{"formula": "RbAlH2", "sg": "Pnma", "xc": "HSE06 hybrid DFT", "computed Eg (direct) [eV]": 1.81, "computed band gap with SOC [eV]": 1.81}
{"formula": "potassium oxalate", "sg": "No. 55", "xc": "GW (G0W0@r2SCAN)", "computed Eg (direct) [eV]": 6.69, "quasi-particle pole strength at the valence band top": 0.81, "quasiparticle weight at the conduction band minimum": 0.84}
{"formula": "Cu3Zn4Ga", "sg": "No. 51", "xc": "r2SCAN meta-GGA", "Cu 3d PDOS per atom integrated over occupied states": 9.8, "Cu 3d-band center vs. EF (occupied states) [eV]": -3.51, "Zn 3d PDOS per atom integrated over occupied states": 10, "Zn 3d-band center vs. EF (occupied states) [eV]": -8.00, "Ga 4s PDOS per atom integrated over occupied states": 1.5, "Ga 4s-band center vs. EF (occupied states) [eV]": -7.32}
{"formula": "YScAsSe", "sg": "No. 160", "xc": "r2SCAN meta-GGA", "incompressibility [GPa]": 82}
{"formula": "Rh4CuZn5", "sg": "No. 123", "xc": "r2SCAN meta-GGA", "DOS at EF [per eV per atom]": 0.36}
{"formula": "LaRuP", "sg": "No. 198", "xc": "r2SCAN meta-GGA", "Drude plasma frequency [eV]": 2.13, "root-mean-square Fermi velocity [×10⁵ m/s]": 3.01, "ρ0 × λ [×10⁻¹⁶ Ω m²]": 34.3}
{"formula": "TaNbW", "sg": "Fmm2", "expt.": "TaNbW (bcc, Im-3m): Young's modulus 316.7 GPa (film, nanoindentation)", "xc": "r2SCAN meta-GGA", "shear elastic modulus [GPa]": 57.5, "Young's modulus of elasticity [GPa]": 159, "Poisson's ratio σ": 0.38, "density [g/cm³]": 14.7, "hydrostatic bulk modulus [GPa]": 223, "universal anisotropy index (5G_V/GR + KV/KR − 6)": 0.36}
{"formula": "BaSr2CaAu", "sg": "No. 123", "xc": "r2SCAN meta-GGA", "CIELAB lightness": 80, "CIELAB red-green coordinate a*": -5, "CIELAB b*": 5, "CIELAB chroma": 7}